Computed values

Q: What does TASK give for O interstitial near the amorphous ZrO2/amorphous Al2O3 interface (2.6 Å from interface 2 in a-Al2O3, coordinated by 2 Al and 1 O in the +2 charge state and by 3 Al in the -2 charge state) (remark: one site in one model; a metastable level in HSE06; the defect moves or rebonds away from this site; its depth differs with its charge; the same calculation in HSE06 missed its lab check)?
A: The transition level above valence band of amorphous ZrO2 (0/-1) is 1.24 eV.